DFT results

ωB97M-V//ωB97X-D3(BJ) gives the gas-phase ion-pair formation e⁻ + RhCp(CO)(py) → RhCp(CO)⁻ + pyridine⁺ + e⁻ (py: pyridine) (remark: not checked against measurements) a thermodynamic threshold energy at 0 K of 9.11 eV.
ωB97M-V//ωB97X-D3(BJ) predicts that the gas-phase dissociative electron attachment e⁻ + Si2HCl5 → Si(SiCl3)Cl2⁻ + H (parent molecule: pentachlorodisilane) (remark: not checked against measurements) has a thermodynamic threshold energy at 0 K of 0.52 eV.
ωB97M-V//ωB97X-D3(BJ) gives H atom elimination from WHF<sub>3</sub> upon gas-phase electron capture to leave the WF<sub>3</sub>⁻ anion (remark: not checked against measurements) a thermodynamic threshold energy at 0 K of 1.65 eV.
B2GP-PLYP-D3(BJ)//ωB97X-D3(BJ) gives the reaction TiHCl(g) + e⁻ → TiH⁺(g) + Cl⁻(g) + e⁻ (remark: not checked against measurements) a thermodynamic threshold energy at 0 K of 7.94 eV.
B2GP-PLYP-D3(BJ)//ωB97X-D3(BJ) gives the gas-phase dissociative electron attachment e⁻ + Ru(allyl)I(CO) → RuI(CO)⁻ + allyl (remark: not checked against measurements) a thermodynamic threshold energy at 0 K of 0.92 eV.
r2SCAN-D4//ωB97X-D3(BJ) predicts that the reaction BHCl(g) + e⁻ → BCl⁺(g) + H⁻(g) + e⁻ (remark: not checked against measurements) has a thermodynamic threshold energy at 0 K of 11.88 eV.
r2SCAN-D4//ωB97X-D3(BJ) predicts that the gas-phase dissociative ionization e⁻ + Si(SiCl3)Cl2 → SiCl2 + SiCl3⁺ + 2 e⁻ (remark: not checked against measurements) has a thermodynamic threshold energy at 0 K of 9.64 eV.
CCSD(T)//ωB97X-D3(BJ) predicts that the reaction PF<sub>5</sub>(g) + e⁻ → PF<sub>4</sub>⁺(g) + F⁻(g) + e⁻ (remark: not checked against measurements) has a thermodynamic threshold energy at 0 K of 9.77 eV.
B2GP-PLYP-D3(BJ)//ωB97X-D3(BJ) predicts that the gas-phase dissociative ionization e⁻ + nBuNH2 → nBu + NH2⁺ + 2 e⁻ (parent molecule: butylamine) (remark: this method's mean absolute error is over its lab check's limit) has a thermodynamic threshold energy at 0 K of 14.59 eV.
PBE0-D3(BJ)//ωB97X-D3(BJ) predicts that the gas-phase DI channel e⁻ + Zr(O)H<sub>2</sub> → 2e⁻ + ZrH<sub>2</sub>⁺ + O (remark: not checked against measurements) has a thermodynamic threshold energy at 0 K of 14.71 eV.
r2SCAN-D4//ωB97X-D3(BJ) gives the dissociation of an isolated CClI molecule into CI and Cl⁻ upon capture of a free electron (remark: not checked against measurements) a thermodynamic threshold energy at 0 K of -0.13 eV.
B2GP-PLYP-D3(BJ)//ωB97X-D3(BJ) predicts that the gas-phase dissociative ionization e⁻ + HfCpBr3 → HfCpBr2 + Br⁺ + 2 e⁻ (remark: not checked against measurements) has a thermodynamic threshold energy at 0 K of 16.14 eV.
B2GP-PLYP-D3(BJ)//ωB97X-D3(BJ) predicts that the gas-phase ion-pair formation e⁻ + SnCl2(NMe2)2 → SnCl(NMe2)2⁺ + Cl⁻ + e⁻ (remark: not checked against measurements; a ground state's spin is unsure) has a thermodynamic threshold energy at 0 K of 7.03 eV.
PBE0-D3(BJ)//ωB97X-D3(BJ) gives the gas-phase dissociative ionization e⁻ + BCl2(NHtBu) → BCl2⁺ + NHtBu + 2 e⁻ (remark: not checked against measurements) a thermodynamic threshold energy at 0 K of 12.85 eV.
ωB97M-V//ωB97X-D3(BJ) predicts that the gas-phase ion-pair formation e⁻ + SnCl3Br → SnCl3⁺ + Br⁻ + e⁻ (remark: not checked against measurements) has a thermodynamic threshold energy at 0 K of 8.39 eV.
PBE0-D3(BJ)//ωB97X-D3(BJ) gives the gas-phase dissociative electron attachment e⁻ + SbCl2(OEt) → SbCl(OEt) + Cl⁻ (remark: not checked against measurements) a thermodynamic threshold energy at 0 K of 0.03 eV.
r2SCAN-D4//ωB97X-D3(BJ) predicts that the reaction PtH<sub>2</sub>(g) + e⁻ → PtH⁺(g) + H⁻(g) + e⁻ (remark: not checked against measurements) has a thermodynamic threshold energy at 0 K of 11.98 eV.
ωB97M-V//ωB97X-D3(BJ) gives the gas-phase DI channel e⁻ + GaHCl → 2e⁻ + GaH⁺ + Cl (remark: not checked against measurements) a thermodynamic threshold energy at 0 K of 11.32 eV.
r2SCAN-D4//ωB97X-D3(BJ) predicts that the gas-phase ion-pair formation e⁻ + MoCl(PMe3) → MoCl⁻ + PMe3⁺ + e⁻ (remark: not checked against measurements; a ground state's spin is unsure) has a thermodynamic threshold energy at 0 K of 8.04 eV.
ωB97M-V//ωB97X-D3(BJ) predicts that the gas-phase dissociative electron attachment e⁻ + GaH2(NEtMe) → GaH2 + NEtMe⁻ (remark: not checked against measurements) has a thermodynamic threshold energy at 0 K of 2.80 eV.
PBE0-D3(BJ)//ωB97X-D3(BJ) gives the reaction ReOF<sub>4</sub>(g) + e⁻ → ReF<sub>4</sub>⁺(g) + O⁻(g) + e⁻ (remark: not checked against measurements) a thermodynamic threshold energy at 0 K of 14.48 eV.
CCSD(T)//ωB97X-D3(BJ) predicts that the reaction SnClBr<sub>2</sub>(g) + e⁻ → SnClBr⁺(g) + Br⁻(g) + e⁻ (remark: not checked against measurements) has a thermodynamic threshold energy at 0 K of 7.80 eV.
B2GP-PLYP-D3(BJ)//ωB97X-D3(BJ) gives the gas-phase dissociative electron attachment e⁻ + MoCp2(OMe)2 → MoCp2(OMe)⁻ + OCH3 (remark: not checked against measurements) a thermodynamic threshold energy at 0 K of 1.59 eV.
ωB97M-V//ωB97X-D3(BJ) predicts that the gas-phase ion-pair formation e⁻ + Hf(CF3)(OMe)3 → Hf(OMe)3⁺ + CF3⁻ + e⁻ (remark: not checked against measurements) has a thermodynamic threshold energy at 0 K of 7.73 eV.
B2GP-PLYP-D3(BJ)//ωB97X-D3(BJ) predicts that the CF<sub>3</sub>⁺ + Si(CF<sub>3</sub>)<sub>3</sub> + 2e⁻ fragmentation channel of gas-phase Si(CF<sub>3</sub>)<sub>4</sub> under electron impact (remark: not checked against measurements) has a thermodynamic threshold energy at 0 K of 12.53 eV.
ωB97M-V//ωB97X-D3(BJ) gives the gas-phase ion-pair formation e⁻ + SnCl2(NMe2) → SnCl2⁻ + NMe2⁺ + e⁻ (remark: not checked against measurements; a ground state's spin is unsure; the ion is taken intact, though it has a lower isomer) a thermodynamic threshold energy at 0 K of 8.25 eV.
ωB97M-V//ωB97X-D3(BJ) predicts that the gas-phase dissociative electron attachment e⁻ + MnO(OH) → Mn(OH)⁻ + O (remark: not checked against measurements; spin-contaminated) has a thermodynamic threshold energy at 0 K of 3.04 eV.
ωB97M-V//ωB97X-D3(BJ) predicts that the gas-phase dissociative electron attachment e⁻ + GeMe3(OtBu) → GeMe2(OtBu) + CH3⁻ (remark: not checked against measurements) has a thermodynamic threshold energy at 0 K of 3.33 eV.
ωB97M-V//ωB97X-D3(BJ) predicts that the gas-phase dissociative electron attachment e⁻ + Si(OH)2(OMe) → Si(OH)2 + OCH3⁻ (remark: not checked against measurements) has a thermodynamic threshold energy at 0 K of 1.16 eV.
ωB97M-V//ωB97X-D3(BJ) gives the gas-phase dissociative electron attachment e⁻ + NbF4(NHMe) → NbF4 + NHMe⁻ (remark: not checked against measurements) a thermodynamic threshold energy at 0 K of 2.85 eV.
ωB97M-V//ωB97X-D3(BJ) gives the gas-phase dissociative ionization e⁻ + GeH2(NH2) → GeH(NH2) + H⁺ + 2 e⁻ (remark: not checked against measurements) a thermodynamic threshold energy at 0 K of 15.09 eV.
r2SCAN-D4//ωB97X-D3(BJ) predicts that the gas-phase ion-pair formation e⁻ + Sn(NH2)3 → Sn(NH2)2⁺ + NH2⁻ + e⁻ (remark: not checked against measurements) has a thermodynamic threshold energy at 0 K of 9.05 eV.